ZrHfO4 (space group Pc), complex of interstitial hydrogen and a lanthanum-for-hafnium substitution, polar orthorhombic phase, Hf and Zr in alternate (001) planes, charge +1, spin 1/2, about C1 symmetry, nucleus: Zr with 7 O at 2.02 to 2.30 Å, 4.01 Å from the atom with the most spin by r2SCAN on HSE06 geometries (remark: a lower, rearranged state exists; the isotropic part lacks core polarization; in a test radical the isotropic part was over 25% off the all-electron value) → anisotropic component (A∥ − A_iso)/2 of the ⁹¹Zr hyperfine tensor -5.73 MHz
monoclinic ZrO2 (space group P21/c), mercury-for-zirconium substitution, charge -1, spin 1/2, about C1 symmetry, nucleus: Zr with 7 O at 2.06 to 2.29 Å, 2.11 Å from the atom with the most spin by HSE06 (remark: this charge is never the stable one; the isotropic part lacks core polarization) → anisotropic component (A∥ − A_iso)/2 of the ⁹¹Zr hyperfine tensor -1.41 MHz